DFT results

Al3 Co1 (P4/mmm), under uniaxial strain of +1.2% in the [100] direction by RPBE -> N(E) within ~0.2 eV of EF 0.480 states/eV per atom, average band velocity magnitude at EF 5.571 10⁵ m/s, total energy per atom referenced to zero strain 1.234 meV atom⁻¹, σ_uniaxial (tensile > 0) 1.942 GPa
Ag (Fm-3m) by DFT-LDA -> N(E) within ~0.2 eV of EF 0.251 states/eV per atom, average band velocity magnitude at EF 14.75 10⁵ m/s, shear modulus (VRH average) 39.58 GPa, Hill Young's modulus EH 108.2 GPa, C11 160.9 GPa, C12 123.0 GPa; vs observed: shear modulus 28 GPa (approximate), Young's modulus 75.8 GPa (fcc, average), C11 120 GPa (fcc, single crystal, 298 K), C12 90.7 GPa (fcc, single crystal, 298 K, adiabatic)
Ru1 Si2 (Fm-3m) by rSCAN -> N(E) within ~0.2 eV of EF 0.701 states/eV per atom, average band velocity magnitude at EF 6.057 10⁵ m/s
Cr4C3N (Pm-3m) by DFT (r2SCAN) (remark: not the ground state) -> N(E) within ~0.2 eV of EF 0.354 states/eV per atom, electron spin polarization in an energy window around EF 55.55 %, largest single-site spin moment (m_max) 2.125 Bohr magnetons
Cu2 Te2 Tl1 (I4/mmm), at 2 gigapascals by DFT (PBE) -> N(E) within ~0.2 eV of EF 0.345 states/eV per atom
C1 S2 Ti2 (I4/mmm), at 6 gigapascals by DFT-LDA (remark: doubtful) -> N(E) within ~0.2 eV of EF 0.294 states/eV per atom
Mo1 N4 Ti1 Zr2 (I-4m2), -2% (001) biaxial strain by DFT-LDA -> N(E) within ~0.2 eV of EF 0.540 states/eV per atom
Li2 Pd1 (P6/mmm) by DFT (r2SCAN) -> N(E) within ~0.2 eV of EF 0.226 states/eV per atom, average band velocity magnitude at EF 8.975 10⁵ m/s
L12 Pt3Fe (Pm-3m) by DFT-LDA (remark: not the ground state) -> N(E) within ~0.2 eV of EF 1.254 states/eV per atom, average band velocity magnitude at EF 2.755 10⁵ m/s, electron spin polarization in an energy window around EF -38.04 %, largest single-site spin moment (m_max) 3.106 Bohr magnetons; vs observed: ordered moment 3.3 μB (Cu3Au type, for Fe, 0 K, saturation moment)
Cr1 N2 Zr1 (P4/mmm), +2.25% equibiaxial strain in (001), other strain components zero by DFT (PBEsol) -> N(E) within ~0.2 eV of EF 0.384 states/eV per atom, average band velocity magnitude at EF 5.386 10⁵ m/s, electron spin polarization in an energy window around EF 28.27 %, largest single-site spin moment (m_max) 2.646 Bohr magnetons, total energy per atom referenced to zero strain 18.54 meV atom⁻¹, average of the two in-plane principal stresses (tension taken as positive) 12.33 GPa
Ag1 Au4 In1 (R3) by DFT (PBEsol) -> N(E) within ~0.2 eV of EF 0.303 states/eV per atom
NbP (P-6m2) by PW91+SOC -> N(E) within ~0.2 eV of EF 0.263 states/eV per atom
CuSe (copper monoselenide) (Pmmn), lattice fixed to that of CuTe by DFT-LDA -> N(E) within ~0.2 eV of EF 0.527 states/eV per atom, average band velocity magnitude at EF 4.886 10⁵ m/s
Pt2SSe3 (Cm), -1.6% biaxial strain in the (100) plane by optB88-vdW (remark: doubtful) -> N(E) within ~0.2 eV of EF 0.189 states/eV per atom
SnGe9 (Imm2) by DFT-LDA -> N(E) within ~0.2 eV of EF 0.025 states/eV per atom
Co3Ni4Cu3 (P3m1), -1% biaxial strain in the (0001) plane by vdW-DF -> N(E) within ~0.2 eV of EF 0.908 states/eV per atom, electron spin polarization in an energy window around EF -58.13 %, largest single-site spin moment (m_max) 1.618 Bohr magnetons
VS2, sheet by PW91 -> N(E) within ~0.2 eV of EF 0.763 states/eV per atom
Fe1 Mn1 Ni1 Pt1 (Pmmm) by LDA (VWN) -> N(E) within ~0.2 eV of EF 1.254 states/eV per atom, electron spin polarization in an energy window around EF -21.72 %, largest single-site spin moment (m_max) 3.163 Bohr magnetons
NiAs-type MoN (P63/mmc) by r²SCAN+rVV10 -> N(E) within ~0.2 eV of EF 0.453 states/eV per atom, average band velocity magnitude at EF 7.178 10⁵ m/s
Ge1 Hf1 N1 Zr1 (R3m) by DFT (r2SCAN) -> N(E) within ~0.2 eV of EF 0.382 states/eV per atom, average band velocity magnitude at EF 6.431 10⁵ m/s
α-zirconium monosilicide (Pnma), -0.8% (001) biaxial strain by DFT (PBEsol) -> N(E) within ~0.2 eV of EF 0.261 states/eV per atom, total energy per atom referenced to zero strain 2.356 meV atom⁻¹, average of the two in-plane principal stresses (tension taken as positive) -2.697 GPa
Ag1 Au2 Sn1 (F-43m) by DFT (r2SCAN) -> N(E) within ~0.2 eV of EF 0.273 states/eV per atom, average band velocity magnitude at EF 9.770 10⁵ m/s
Ca2N (dicalcium nitride) (R-3m) by TPSS -> N(E) within ~0.2 eV of EF 0.301 states/eV per atom, average band velocity magnitude at EF 4.588 10⁵ m/s
SnWSe4 (P2/m) by DFT-LDA -> N(E) within ~0.2 eV of EF 0.395 states/eV per atom
MoPt2-type VPt2 (Immm), -1.2% (100) biaxial strain by DFT (r2SCAN) -> N(E) within ~0.2 eV of EF 0.660 states/eV per atom, average band velocity magnitude at EF 4.754 10⁵ m/s, total energy per atom referenced to zero strain 7.131 meV atom⁻¹, average of the two in-plane principal stresses (tension taken as positive) -6.517 GPa
N3 Ti1 V1 W1 (P3m1) by DFT-LDA -> N(E) within ~0.2 eV of EF 0.510 states/eV per atom
Cu (Fm-3m), at 10 GPa by DFT-LDA -> N(E) within ~0.2 eV of EF 0.276 states/eV per atom, average band velocity magnitude at EF 11.49 10⁵ m/s
NiAg (Pm-3m) by DFT (PBE) (remark: doubtful) -> N(E) within ~0.2 eV of EF 1.294 states/eV per atom, electron spin polarization in an energy window around EF -69.75 %
Se4 Sn1 Ti1, sheet, in-plane strain: +0.75%, biaxial by DFT (PBE) (remark: doubtful) -> N(E) within ~0.2 eV of EF 0.226 states/eV per atom
Ni1 Pt1 Si2 (Pmn21), under uniaxial strain of +0.5% in the [010] direction by AM05 -> N(E) within ~0.2 eV of EF 0.262 states/eV per atom
Au2 Ba1 O4 Pb1 (C2/m) by DFT (PBE) (remark: doubtful) -> N(E) within ~0.2 eV of EF 0.185 states/eV per atom
C3 Si5 (Pm), at 12 gigapascals by DFT (PBEsol) -> N(E) within ~0.2 eV of EF 0.229 states/eV per atom